Ga2Te3 in Cc; r2SCAN with independent particles and HSE06's gap, where absorption reaches 1 per μm (remark: by direct transitions alone, 0.41 eV above the indirect gap); optical absorption edge taken at α = 1 μm⁻¹ 1.77 eV
MnCsH3 in P63/mmc; r2SCAN with independent particles and HSE06's gap, where absorption reaches 1 per μm (remark: by direct transitions alone, 0.28 eV above the indirect gap); optical absorption edge taken at α = 1 μm⁻¹ 2.92 eV
BiAs3Te6 in R3m, gap: HSE06, wavelength: 193, thickness: 500; r2SCAN with independent particles and HSE06's gap, where absorption reaches 1 per μm; optical absorption edge taken at α = 1 μm⁻¹ 0.46 eV
jacobsite (Fe2MnO4), gap: HSE06, wavelength: 589, thickness: 30; r2SCAN+U with independent particles and HSE06's gap, where absorption reaches 1 per μm (remark: 0.57 eV above the gap); optical absorption edge taken at α = 1 μm⁻¹ 2.20 eV
Ba2Nb2O7 in Cmcm, gap: own, wavelength: 589, thickness: 500; r2SCAN with independent particles and r2SCANh's gap, where absorption reaches 1 per μm (remark: 0.46 eV above the gap); optical absorption edge taken at α = 1 μm⁻¹ 4.24 eV
Al2BeSiN4 in Pc; r2SCAN+rVV10 with independent particles and HSE06's gap, where absorption reaches 1 per μm (remark: by direct transitions alone, 0.19 eV above the indirect gap); optical absorption edge taken at α = 1 μm⁻¹ 6.61 eV
Ag2SnSeS2 in Cmc21, gap: HSE06, wavelength: 589, thickness: 500; r2SCAN with independent particles and HSE06's gap, where absorption reaches 1 per μm; optical absorption edge taken at α = 1 μm⁻¹ 1.08 eV
delafossite CuLaO2; r2SCAN with independent particles and HSE06's gap, where absorption reaches 1 per μm (remark: by direct transitions alone, 0.12 eV above the indirect gap); optical absorption edge taken at α = 1 μm⁻¹ 4.00 eV